First-principles data

GaAlN2 in P3m1 (at 20 GPa) was studied in PBE+D3(BJ), where its computed bandgap equals 3.68 eV. As measured, unstrained LaIr2 (Fd-3m) has a band gap of 0 eV (a metal, no gap). LaIr2 in Fd-3m (+2.4% uniaxial strain along [110], other dimensions held) was studied in DFT-PBE, where its computed bandgap equals 0.00 eV. BiSbTe3 in Pmc21 was studied in HSE06@PBE, where its computed bandgap equals 0.75 eV. InGaAsP in Pmm2 was studied in DFT-HSE06, where its computed bandgap equals 0.88 eV. GeSi9 in R3m was studied in WC, where its computed bandgap equals 0.44 eV. As measured, In2Se3 (P61) has a band gap of 1.81 eV (γ). γ-indium(III) selenide was studied in DFT-r2SCAN, where its computed bandgap equals 1.53 eV. lead metasilicate in Pm-3m (+0.8% biaxial strain parallel to (111)) was studied in WC, where its computed bandgap equals 1.16 eV. Within DFT-PBEsol, pyrochlore Y2Mn2O7 is found to have a computed bandgap of 1.17 eV. TaNbO5 in Pmc21 was studied in DFT-PBE, where its computed bandgap equals 2.72 eV. Within r2SCAN0, MgCdTe2 in P3m1 is found to have a computed bandgap of 3.15 eV. Within DFT-r2SCAN, a sheet of MoReS3Se (+1.5% uniaxial strain along a shortest lattice vector) is found to have a computed bandgap of 0.00 eV. Within DFT (LDA), Pb2SnHfO6 in R3m is found to have a computed bandgap of 2.89 eV.